DFT results

Within all-electron r²SCAN ΔSCF on r²SCAN+rVV10 geometries, an I atom (bonded to Sb; one of 3 alike) of gaseous antimony triiodide (SbI3) (gas phase, single molecule) (remark: its lab check passed, but lacked some of these elements) is found to have an I 3d5/2 XPS chemical shift referenced to the I atom bonded to H in the free HI molecule of -1.35 eV.
An I atom (bonded to Hf of the surface; accepting an H bond from O) of reacted HI (split into I (on Hf) and H (on O)) on bare, unpassivated (1̄11) surface of the monoclinic polymorph of HfO₂ (surface coverage 0.76 nm⁻²) was studied in HSE06 ΔSCF on r²SCAN+rVV10 geometries (remark: not checked against measurements; other products may be lower), where its I 3d5/2 XPS chemical shift referenced to the I atom bonded to H in the free HI molecule equals -3.40 eV.
Within RPBE ΔSCF on r²SCAN+rVV10 geometries, an I atom (bonded to Si, and to 2 Ni of the surface) of intact adsorbed SiI4 on bare, unpassivated NiSi(010) (space group No. 62, Pnma setting, b shortest) (surface coverage 0.89 nm⁻²) (remark: not checked against measurements; the thin slab distorts; the surface is metastable, as it has a lower form; partly dissociated, with a bond stretched by over 18%; at best metastable, as a reacted form is lower) is found to have a BE(I 3d5/2) + Φ(adsorbate-free surface) − BE(I 3d5/2, I bonded to Si in SiI₄ gas) of -2.37 eV.